crystal, symmetry, system, functional, result
Mg3CrPt12, No. 123, "Pd substitutional on Pt (site 3 of 5), 1 of 24 replaced", DFT-r2SCAN, electronic density of states near the Fermi level (within about 0.4 eV) 0.814 states/eV per atom; spin polarization near EF 11.12 %; net spin magnetization integrated over the cell 5.119 Bohr magnetons; largest single-site spin moment (m_max) 3.098 Bohr magnetons
molybdenum mononitride, No. 156, "Pb substitutional on Mo, 1 of 18 replaced", optPBE-vdW, electronic density of states near the Fermi level (within about 0.4 eV) 0.541 states/eV per atom
TaWS2Se2, No. 156, -, TPSS, electronic density of states near the Fermi level (within about 0.4 eV) 0.359 states/eV per atom
L12 TiRh3, -, "In substitutional on Ti, 1 of 8 replaced", DFT-HSE06, electronic density of states near the Fermi level (within about 0.4 eV) 0.576 states/eV per atom
MgCu8In3, P3m1, "Ge substituting for In (next to 12 Cu, 3 In and 1 Mg), 1 in 9", DFT-PBEsol, electronic density of states near the Fermi level (within about 0.4 eV) 0.259 states/eV per atom
Ru3Rh2Co5, No. 156, -, MS-B86bl, electronic density of states near the Fermi level (within about 0.4 eV) 1.115 states/eV per atom; spin polarization near EF -9.39 %; largest single-site spin moment (m_max) 1.930 Bohr magnetons
Sr3Mg9Zn2, Immm, "neutral Sr vacancy (17-fold site), 42-atom cell", HSE12s, electronic density of states near the Fermi level (within about 0.4 eV) 0.473 states/eV per atom
Sr2Pd3AuGa4, No. 115, -, DFT-HSE06, electronic density of states near the Fermi level (within about 0.4 eV) 0.423 states/eV per atom
In4HgSeTe2, No. 10, "neutral vacant Se site, 32 atoms/cell", DFT-PBEsol, electronic density of states near the Fermi level (within about 0.4 eV) 0.368 states/eV per atom
Sc3Rh4Ga, No. 166, "neutral vacant Sc site (8-fold site), 32 atoms/cell", optPBE-vdW, electronic density of states near the Fermi level (within about 0.4 eV) 0.337 states/eV per atom
Nb3Ir, No. 223, "As substitutional on Ir, 1 of 8 replaced", r2SCAN-L, electronic density of states near the Fermi level (within about 0.4 eV) 0.763 states/eV per atom
Ag6Al, No. 148, "neutral vacant Al site, 28 atoms/cell", MVS, electronic density of states near the Fermi level (within about 0.4 eV) 0.277 states/eV per atom
ZrNi5As, No. 123, "neutral Ni-on-Zr antisite defect, 28 atoms/cell", optB86b-vdW, electronic density of states near the Fermi level (within about 0.4 eV) 0.625 states/eV per atom; spin polarization near EF -8.26 %; net spin magnetization integrated over the cell 0.507 Bohr magnetons; largest single-site spin moment (m_max) 0.338 Bohr magnetons
RhPtGe, No. 216, -, r2SCAN-L, electronic density of states near the Fermi level (within about 0.4 eV) 0.359 states/eV per atom
Ti2RhPdGa2, P-6m2, -, DFT-PBEsol, electronic density of states near the Fermi level (within about 0.4 eV) 0.577 states/eV per atom
MgLaSn, No. 194, -, mBEEF, electronic density of states near the Fermi level (within about 0.4 eV) 0.530 states/eV per atom